DFT results

When the gas-phase reaction As(NHMe)3 → As(NHMe)2 + NHMe is calculated with a collision-limit estimate on ωB97M-V//PBE0-D3(BJ) (remark: not checked against measurements), the common logarithm of an upper bound on the high-pressure-limit rate constant in s⁻¹ at 200 °C is -10.0, the common logarithm of an upper bound on the high-pressure-limit rate constant in s⁻¹ at 300 °C is -4.8 and the common logarithm of an upper bound on the high-pressure-limit rate constant in s⁻¹ at 400 °C is -1.2.
When the reaction SiI* → I* + Si* on Si/Ti-terminated C54-TiSi2(131) (axes a < b < c) is calculated with harmonic transition-state theory on RPBE//rev-vdW-DF2 (remark: the surface itself rearranges), the log10 of the forward rate constant in s⁻¹ at 200 °C is 10.6, the log10 of the forward rate constant in s⁻¹ at 300 °C is 11.1 and the log10 of the forward rate constant in s⁻¹ at 400 °C is 11.3.
We ran r²SCAN on a Si dangling bond (backed by two Si and one O) near the interface of HfO2 on Si(001) (0.6 Å into the Si from interface 2, the lower (001) face of Si against HfO2, total charge 0, reaction: Si• + H2 → Si-H + H) (remark: one path at one site in one model; the released atom ends up bonded, not free; the same calculation in HSE06 missed its lab check) and found that its relative energy of the initial state (zero: separated neutral dangling bond and H2 gas molecule) is 0.20 eV, its energy of the transition state with respect to the neutral dangling bond plus free H2 is 0.88 eV, its relative energy of the final state (zero: separated neutral dangling bond and H2 gas molecule) is 0.18 eV and its asymptotic reaction energy (separated reactants to separated products) is 1.06 eV.
When RuHfGe (P-62m) (geometry optimized at the r²SCAN level) is calculated with PBEsol + Boltzmann transport with a constant mean free path (remark: the same calculation in r2SCAN missed its lab check; so anisotropic that a polycrystal's value can lie far from the mean), the apparent charge-carrier density from the modulus of the mean Hall constant at 295 K is 0.745 ×10²² cm⁻³.
We ran r²SCAN+rVV10 on bis(diethylamino)silane adsorbed on a full inhibitor layer of (dimethylamino)trimethylsilane (bound by SiMe3(NMe2) → SiC5H14N* + ½ H2; 2.0 per nm²), less one molecule per cell, on clean Mo(110) (1.54 nm² supercell) (remark: not checked against measurements) and found that its molecular ΔE_ads (negative for binding) is -3.42 eV.
We ran rev-vdW-DF2 on the TS geometry for migration of atomic nitrogen into Ru(0001) (N at 1.7 at./nm², between its strongest binding sites on the surface and within 2.15 Å below it) and found that its ν⊥(N) (lower of two modes perpendicular to the path, fixed host) is 523 cm-1 and its wavenumber ν̃ of the higher of two localised N modes across the path in a static lattice is 801 cm-1.
We ran r²SCAN+rVV10 on wurtzite Al0.75Sc0.25N with zirconium substituted on 6.25% of cation sites and a compensating cation-vacancy concentration of 2.08% of cation sites ((0001) film, +1% epitaxial strain, one Al32Sc12Zr3N48 SQS supercell) (remark: the same calculation in HSE06 missed its lab check) and found that its computed bandgap energy (counting any defect levels) is 2.75 eV.
We ran scalar-relativistic r²SCAN on a single gas-phase pair of neutral Mo and Ir atoms (lowest state found, referenced to the free atoms) (remark: not checked against measurements; lacks spin-orbit coupling, which matters here) and found that its interatomic potential at 1.1 Å is 141.2 eV, its interatomic potential at 1.2 Å is 84.50 eV, its interatomic potential at 1.3 Å is 49.34 eV, its interatomic potential at 1.4 Å is 27.61 eV, its interatomic potential at 1.5 Å is 14.28 eV and its interatomic potential at 1.6 Å is 6.193 eV.
When a C atom (bonded to O and Cr; one of 5 alike) of intact adsorbed Cr(CO)6 on bare Si(100), with buckled dimers (p(2×2)) (coverage 0.85 per nm²) is calculated with HSE06 ΔSCF on r²SCAN+rVV10 geometries (remark: its lab check passed, but had no case like this; less sure, as electrons probably drifted into a level that the hole pulls down), the C 1s core ionization energy (relative to the vacuum level of the surface with no adsorbate, calibrated using one experimental peak) is 292.36 eV.
We ran B2GP-PLYP-D3(BJ)//ωB97X-D3(BJ) on the dissociative attachment process e + SnH3Cl → Cl + SnH3⁻ in the gas phase (remark: not checked against measurements) and found that its thermochemical threshold at 0 K is 2.10 eV.
When the bond-breaking attack of HF with H3O⁺ on the Si–Si bond of the Si model cluster Si(SiH3)F2-SiH3 in water (associative route in 1 M pre-associated etchant with 3 extra explicit solvent waters) is calculated with ωB97M-V/SMD//B3LYP-D4 (remark: this method missed its lab check), the Gibbs energy change ΔG for forming the prereaction complex from the separated reactants at 25 °C is 26.0 kJ mol⁻¹, the G_rel of the Si–F bond-forming, H-transfer transition state TS1 (25 °C, zero at separated reactants) is 41.7 kJ mol⁻¹, the Gibbs free energy of the intermediate (adduct) relative to the separated reactants at 25 °C is 39.6 kJ mol⁻¹, the free-energy change at 25 °C on going from the separated reactants to the second transition state (in which Si–Si breaks and H is transferred) is 107.1 kJ mol⁻¹ and the ΔG of the product complex vs. separated reactants (25 °C) is -102.2 kJ mol⁻¹.
We ran harmonic transition-state theory on r²SCAN+rVV10//rev-vdW-DF2 on CH3CCCCH3* dissociation to CH3CC* + CH3C* on RuAl(100)-Al (remark: the same calculation in rev-vdW-DF2 missed its lab check on barriers; the saddle has no imaginary mode on a rigid slab) and found that its log10 of the forward rate constant in s⁻¹ at 200 °C is -0.1, its log10 of the forward rate constant in s⁻¹ at 300 °C is 2.1, its log10 of the forward rate constant in s⁻¹ at 400 °C is 3.7 and its log10 of the reverse reaction rate per site in s⁻¹ at unit coverages and 300 °C is 11.9.
When an N atom (bonded to H and 2 C, and to Ir of the surface) of intact adsorbed HNMe2 on Ir(111), with a quarter layer of O in fcc hollows (2×2) (coverage 0.98 per nm²) is calculated with r²SCAN on r²SCAN+rVV10 geometries, the ground-state q_Bader(N) is -1.07 e, the Bader charge on N in the core-hole state, including the charge of the hole is -1.17 e and the adsorbate's uptake of Bader electrons in response to core ionisation (overstates the charge transfer) is 0.42.
We ran r²SCAN+rVV10 on polar o-Hf0.5Zr0.5O2 with 6.25% of the cations replaced by Al and 1.56% of the O sites left vacant as compensation (-3% biaxial strain relative to the polar phase's (001) plane, lowest-energy orientation for this phase, one Hf15Zr15Al2O63 SQS cell) and found that its CN_eff(O) is 3.3 and its average bond distance of O to its bonded neighbors is 2.105 Å.
When the (201) cobalt monosilicide surface (P2_13) (outer planes as cut: Si/Si/Si/Co at depths of 0.0/0.4/0.6/0.8 Å) is calculated with optB88-vdW//rev-vdW-DF2 (remark: not checked against measurements), the specific surface energy (at mid-range chemical potentials) is 1.99 J m-2.
When the gas-phase reaction Rh(allyl)3 + NH3 → Rh(allyl)2(NH2) + propene is calculated with ωB97M(2)//PBE0-D3(BJ) (remark: not checked against measurements), the reaction enthalpy ΔHr at T = 298 K is 90.8 kJ mol⁻¹.